Simulation summary

## Sr₆AgIn (space group C2/m)
optB88-vdW results
density of states within about 0.4 eV of the Fermi level: 0.958 states/eV per atom

## ordered Ta₀.₂₅Nb₀.₇₅Pt₂ (space group Immm)
r2SCAN results
density of states within about 0.4 eV of the Fermi level: 0.407 states/eV per atom

## Co₈N (space group Fm3̄m), carbon substitutional on nitrogen (C_N), 1 in every 4 substituted
r2SCAN results
density of states within about 0.4 eV of the Fermi level: 0.852 states/eV per atom
spin polarisation near the Fermi level: -65.97 %
net spin moment of the cell: 54.31 μB
largest spin moment on one atom: 2.111 μB

## Co₃NiSi₄ (space group P4/mmm)
PBEsol results
density of states within about 0.4 eV of the Fermi level: 0.694 states/eV per atom
spin polarisation near the Fermi level: -11.80 %
largest spin moment on one atom: 0.269 μB

## ScHfRh₆ (space group P4/mmm)
r2SCAN results
density of states within about 0.4 eV of the Fermi level: 0.879 states/eV per atom

## La₉In₃N₂ (space group P3̄m1)
r²SCAN+D4 results
density of states within about 0.4 eV of the Fermi level: 0.805 states/eV per atom

## TaNbSi2P2 (space group P4mm)
HSE06 results
density of states within about 0.4 eV of the Fermi level: 0.178 states/eV per atom

## Sr₂AgCu₃P₄ (space group P4̄m2), neutral antisite copper on the phosphorus sublattice (Cu_P) (site 1 of 3), 30-atom host supercell
r2SCAN results
density of states within about 0.4 eV of the Fermi level: 0.306 states/eV per atom

## Yb₃Pt₄ (space group R3̄)
SCAN+rVV10 results
density of states within about 0.4 eV of the Fermi level: 0.496 states/eV per atom

## TbCu₄In (space group F4̄3m), palladium substitutional on copper (Pd_Cu), 1 in every 16 substituted
HSE06 results
density of states within about 0.4 eV of the Fermi level: 0.292 states/eV per atom
spin polarisation near the Fermi level: -9.79 %
net spin moment of the cell: 24.6 μB
largest spin moment on one atom: 6.066 μB

## YPo (space group Fm3̄m), neutral antisite yttrium on the polonium sublattice (Y_Po), 32-atom host supercell
r²SCAN+SOC results
density of states within about 0.4 eV of the Fermi level: 0.714 states/eV per atom

## WRhPt14 (space group P4/mmm), neutral W-on-Pt antisite (site 4 of 5), 32-atom cell
PBEsol results
density of states within about 0.4 eV of the Fermi level: 1.035 states/eV per atom